Calculated properties

r2SCAN+rVV10 run on Tl3CeSc2S6 (#12) finished: electron effective mass = 1.40 m_e
r2SCAN run on PdPt4Sb2 (#123) finished: states at Fermi level with spin-orbit coupling = 0.47 per eV per atom
r2SCAN+rVV10 run on C14H18O2 (#2) finished: energy above hull = 159 meV/atom, cohesive energy = 4.74 eV/atom, density = 1.31 g/cm³
r2SCAN run on MgScZr2N4 (Imma) finished: mean Bader charge (Mg) = 1.72 e, mean Bader charge (Sc) = 1.83 e, mean Bader charge (Zr) = 2.18 e, mean Bader charge (N) = -1.98 e
r2SCAN+rVV10 run on gold(III) selenide (#15) (remark: elastically unstable) finished: elastic constant (C46) = 11.1 GPa
r2SCAN run on V3Sn (#223) finished: colour CIELAB (L*) = 79, colour CIELAB (a*) = -2, colour CIELAB (b*) = 2, colour CIELAB (C*) = 3
r2SCAN run on MgIr2Si (Cmcm) finished: plasma frequency = 5.22 eV, rms Fermi velocity = 4.85 ×10⁵ m/s, resistivity times mean free path = 10.7 ×10⁻¹⁶ Ω m², lowest plasma frequency = 2.77 eV, highest plasma frequency = 6.76 eV, resistivity times mean free path along best axis = 7.29 ×10⁻¹⁶ Ω m²
HSE06 run on Cs3Sc2NpTe6 (C2/m) finished: calculated least direct gap = 1.57 eV
r2SCAN run on BiScO4 (#13) finished: elastic constant (C11) = 224 GPa, elastic constant (C12) = 131 GPa, elastic constant (C13) = 128 GPa, elastic constant (C22) = 219 GPa, elastic constant (C23) = 76.2 GPa, elastic constant (C33) = 257 GPa
r2SCAN run on CaNiCu2Ga4 (#166) finished: mean Bader basin volume (Ca) = 15.0 Å³, mean Bader basin volume (Ni) = 12.6 Å³, mean Bader basin volume (Cu) = 15.0 Å³, mean Bader basin volume (Ga) = 18.2 Å³
r2SCAN+U+rVV10 run on RbYVBr6 (#163) finished: magnetic moment = 0.33 μB/atom
r2SCAN run on Na2BaOsO5 (#71) finished: field gradient Vzz (Na) = 0.95 ×10²¹ V/m², field gradient's asymmetry (Na) = 0.66, quadrupole coupling size (Na) = 2.38 MHz, highest NQR line (Na) = 1.27 MHz, field gradient Vzz (Ba) = 13.6 ×10²¹ V/m², field gradient's asymmetry (Ba) = 0.09
r2SCAN+rVV10 run on Ba3Ru2O7 (#65) finished: spin polarisation of current = -60 %
r2SCAN run on Sc6PdZn5 (#65) finished: permittivity at 633 nm (ε1) = -0.10, permittivity at 633 nm (ε2) = 14
r2SCAN+rVV10 shifted to the HSE06 gap run on Rb3CuMg2Cl9 (#12) finished: refractive index at 589 nm (at 23° from c) = 1.77, refractive index at 589 nm (along b) = 1.77, refractive index at 589 nm (at 25° from a) = 1.85
r2SCAN run on NaPbInF6 (#102) finished: distance to the next valence band = 0.00 eV
r2SCAN+rVV10 run on ordered Cs0.5Rb0.375Na0.125Cl (#166) finished: nearest neighbours (Na–Cl) = 3.06 Å, nearest neighbours (Rb–Cl) = 3.24 Å, nearest neighbours (Cs–Cl) = 3.40 Å
r2SCAN shifted to the HSE06 gap run on KCuTiSe2S (#11) finished: calculated onset above band gap = 0.17 eV, onset of direct absorption at 10 per μm = 1.64 eV, direct absorption at 589 nm = 29 per μm, efficiency of an ideal solar cell 0.5 μm thick by direct absorption = 16.1 %
r2SCAN run on TlPrMo2O8 (#126) finished: distance to the next valence band = 0.00 eV
r2SCAN run on InGa2Sn (#123) finished: electrons per atom (filled shells, Ga 4p) = 1.7, band centre from the Fermi level (filled shells, Ga 4p) = -3.95 eV, electrons per atom (filled shells, Sn 5s) = 1.5, band centre from the Fermi level (filled shells, Sn 5s) = -6.48 eV, electrons per atom (filled shells, Sn 5p) = 2.2, band centre from the Fermi level (filled shells, Sn 5p) = -3.50 eV
r2SCAN+SOC run on C11H15N3O6S (#4) finished: valence spin splitting = 0.00 meV, conduction spin splitting = 0.00 meV
r2SCAN run on BaBeUN3 (#11) finished: distance to the next valence band of its spin = 0.07 eV
r2SCAN run on Mg2Pd5Pt5 (#12) finished: mean interband ε2 from 800 to 2500 nm = 59
r2SCAN run on NiPd14Ga (#38) finished: electrons per atom (filled shells, Ni 3d) = 8.6, band centre from the Fermi level (filled shells, Ni 3d) = -2.30 eV, electrons per atom (filled shells, Pd 4d) = 9.3, band centre from the Fermi level (filled shells, Pd 4d) = -2.59 eV, electrons per atom (filled shells, Ga 4s) = 1.2, band centre from the Fermi level (filled shells, Ga 4s) = -7.11 eV